- α-cristobalite SiO2(101) with 4.9 single silanols per nm², reaction O-B(OMe)2* + H2O → O-B(OH)(OMe)* + MeOH (co-reactant's ligand exchange; following O-H* + B(OMe)3 → O-B(OMe)2* + MeOH; the grafted B is bonded to one O of the surface), 1.63 nm² cell: r2SCAN+rVV10 (remark: charges from the smooth valence density) Bader charge Q_B (reacting B, TS) 2.41 e